DFT results

At the PBEsol level, the (110) surface of RuO2 (C2/m) (9.0 Å film) shows a specific surface energy of 1.78 J/m2.